compound; case; functional; remark; oxygen-17 quadrupolar coupling C_Q [MHz]
amorphous InGaZnO4 (cooled at 270 K/ps); "O atom (bonded to 1 In and 3 Zn; 3.26 Å from the defect) at an O vacancy (charge +2; the missing O was bonded to 1 In, 1 Ga and 2 Zn; nearest metals In at 2.4 Å, Zn at 2.4 Å, Ga at 2.6 Å, Zn at 3.0 Å and Zn at 3.2 Å)"; LAK on r2SCAN geometries; "such values missed their lab check; a learned potential made the glass; the sign means little, as η is near 1"; 2.17